DFT results

OH⁻ attack on a Ga(OH)2(H2O)-NHGa(OH)2(H2O) cluster representing GaN with Ga–N bond rupture in aqueous medium, 1 M etchant, +3 explicit H2O, hydrolytic cleavage / ωB97M-V/SMD//B3LYP-D4 (remark: this method missed its lab check; the metal has fewer neighbors than in many solids, so may react far more easily than its film; the metal may hold too few waters; ωB97M-V's barriers on metals are below measured ones; forms with a further bridge, which can be much lower, were left out) / Gibbs energy of activation at 25 °C taken as the largest increase from the reactants or any preceding minimum 63.2 kJ/mol / log10 of the per-bond transition state theory rate in s⁻¹ at 25 °C in 1 M etchant 1.7
Ge–Ge bond scission by H2F3⁻ in water for the germanium model cluster GeH2(GeH3)–GeH3, 3 additional explicit H₂O, etchant at 1 mol L⁻¹, alternative pathway (direct, no adduct) rather than the lowest found / LC-ωPBE-D3(BJ)/SMD//B3LYP-D4 (remark: this method missed its lab check; ωB97M-V's barriers for Ge and SiGe are far above those from measured etch rates) / Gibbs energy of activation at 25 °C taken as the largest increase from the reactants or any preceding minimum 167.6 kJ/mol